ordered Hf0.25Zr0.75S2 in R-3m, no. 166 | PBE | enthalpy of formation -1.35 eV atom⁻¹